Computed values

Th diffusion along the Σ5 (001) twist grain boundary in fcc Ir; RPBE (remark: the same calculation in r2SCAN missed its lab check); Em of the Th–vacancy complex on Ir sites, ∥ [310] 4.09 eV; Em of the Th–vacancy complex on Ir sites, ∥ [1̄30] 4.09 eV